Simulation summary

FeIr2(100) slab [C2/m], 9.3 Å film / MACE-MPA-0 (machine-learned potential) (remark: not the ground state) / surface energy per unit area: 2.85 J m-2